When interstitial Al in C (Fd-3m) (charge -1) is calculated with PBEsol (partly with r2SCAN force constants) + T-matrix (remark: not checked against measurements; from a small supercell, whose images affect the defect strongly), the resonant phonon-scattering frequency is 9.5 THz.
We ran harmonic transition-state theory on RPBE//rev-vdW-DF2 on the reaction (EtCp)* → cyclo[C(CHCH3)CHCHCHCH]* + H* on Ni-terminated δ-Ni2Si(100) (axes b < a < c) and found that its log10 of the forward rate constant in s⁻¹ (200 °C) is 6.1, its log10 of the forward rate constant in s⁻¹ (300 °C) is 7.3, its log10 of the forward rate constant in s⁻¹ (400 °C) is 8.1 and its log10 of the backward rate constant in s⁻¹ (300 °C, per site at unit coverages) is 7.2.
When Ti$_3$Ni$_4$ (#148) (r2SCAN-optimized geometry) is calculated with DFT-PBEsol, the ballistic conductance per area (across the (0001) plane) is 0.540 ×10¹⁵ S/m², the ballistic conductance per area (across the (10-10) plane) is 0.399 ×10¹⁵ S/m², the ballistic conductance per area (across the (11-20) plane) is 0.397 ×10¹⁵ S/m² and the ballistic conductance per area (across the (10-11) plane) is 0.511 ×10¹⁵ S/m².
When interstitial oxygen in an amorphous HfO$_2$ stack between TiN(001) electrodes (at interface 1, 1.7 Å away from the last atomic plane of the electrode, 8.6×10¹³ cm⁻²) is calculated with DFT-r2SCAN (remark: one site in one model; the defect moves or rebonds away from this site; includes a wider rearrangement of the stack; not checked against measurements), the formation energy at the electrode's Fermi level (against O2 molecules) is -4.18 eV.
When a wurtzite-phase AlN (0001) layer between two grounded Zr (0001) contacts (8 cation planes thick, hcp Zr strained to fit the film, single domain) is calculated with r2SCAN+rVV10 (remark: this method missed its lab check; an electrode reconstructed; an interface reacted; includes any change in the interface's bonding), the change in the electron barrier on polarization switching (pointing away from the electrode minus toward it) is -0.52 eV, the change in the electron barrier on polarization switching (pointing away from the electrode minus toward it, scaled to a thick film) is -0.51 eV and the effective screening length is -0.017 Å.
We ran r2SCAN+rVV10 on initially bare CoSi2(111), ending in a Si-Co-Si trilayer, after adsorbing 12.8 H per nm² (1.10 nm² supercell) and found that its mean Bader charge before the modification (surface Si bonded to 1 H of the added atoms) is 0.41 e, its mean Bader charge after the modification (surface Si bonded to 1 H of the added atoms) is 1.09 e, its mean length of the intact back bonds to Co before the modification (surface Si bonded to 1 H of the added atoms) is 2.264 Å and its mean length of the intact back bonds to Co after the modification (surface Si bonded to 1 H of the added atoms) is 2.309 Å.
We ran HISS on one added water molecule (whole or as two hydroxyls) in amorphous In-Ga-Zn oxide (In:Ga:Zn = 5:1:3) (at a site beside a void where it rests at charge 0 as two hydroxyls, with O bonded to In at 2.09 Å, In at 2.21 Å, and O bonded to Zn at 2.06 Å, In at 2.16 Å, In at 2.45 Å, Fermi level at the conduction band minimum, against water vapour) (remark: a learned potential made the glass; not checked against measurements, and a related check on crystals missed; without dispersion; one site in one model; includes a lasting rearrangement of the glass) and found that its formation energy (charge 0) is -1.35 eV.
When the reaction CH3NCH* → CH3N* + CH* on Mo/Si-terminated tetragonal MoSi2(110) is calculated with optB88-vdW//rev-vdW-DF2 (remark: not checked against measurements), the reaction energy (each species adsorbed separately) is -0.98 eV.
We ran DFT-r2SCAN on interfacial Si in the Mo(110)/N-TiN(111) coincidence interface (N-terminated TiN) (solute coverage 1 atom per 0.98 nm², 14:13 coincidence cell, 0.8° rotation, TiN strained 0.2% and -2.7%) (remark: not checked against measurements; an idealized interface, with no sites tried inside the TiN; the fracture surfaces are metastable) and found that its free-surface segregation energy from a substitutional site in bulk Mo (negative if bound) (solute on the TiN fracture surface) is -1.60 eV.
When Si2Cl6 adsorbed on TiN(111), with a full layer of O in the places of the next N, and H on one O in three (coverage 1.08 per nm², intact) is calculated with rev-vdW-DF2 (remark: not checked against measurements; an idealized termination), the adsorption energy (negative if bound) is -0.61 eV.
We ran HSE06 on r2SCAN geometries on an In atom (bonded to 5 O; 3.97 Å from the defect) at an O vacancy holding one H (charge -1; as H on metal; the missing O was bonded to 3 In and 1 Ga; nearest metals Ga at 1.6 Å, In at 1.7 Å, In at 2.3 Å, In at 2.5 Å and Ga at 3.7 Å) in amorphous In-Ga-Zn oxide (In:Ga:Zn = 3:2:1) (remark: such values missed their lab check, which had only other elements; a learned potential made the glass; it may ionize in a larger cell; metals trap two of the electrons, and in HSE06 such forms are almost never as stable as charge +1) and found that its quadrupole coupling C_Q of ¹¹⁵In is 225 MHz.
We ran DLPNO-CCSD(T)/CBS//B3LYP-D4 plus ωB97M-V/SMD solvation with no outer waters on the aqueous half-reaction [Sn(C2O4)(OH)2(H2O)2] + 2 H⁺ + 2 e⁻ ⇌ [Sn(C2O4)(H2O)2] + 2 H2O (ligand, in any protonation state: oxalate) (remark: the same calculation in ωB97M-V/SMD missed its lab check; the method's mean absolute error on like measurements is 0.29 V) and found that its standard reduction potential vs SHE is 0.36 V.